Simulation summary

Within DFT-PBEsol, CuAu-ordered Ga0.5Al0.5N (at 12 GPa) (remark: doubtful) is found to have an enthalpy relative to the R-3m phase of -133.6 meV per atom.